DFT results

According to DFT (r2SCAN), CGe₃Pb₆ in R3m has an E_f of 0.54 eV/atom. At the hybrid DFT (HSE06) level, TaNb3Mo2C3 in P3m1 (remark: doubtful: it includes the strain energy of another functional's geometry) shows an E_f of -0.52 eV/atom. At the MACE-MPA-0 (machine-learned potential) level, Ba₂S₄SrZn in P2/m shows an E_f of -1.54 eV/atom. According to OFR2, TiRuAu2 in P4/mmm has an E_f of -0.28 eV/atom.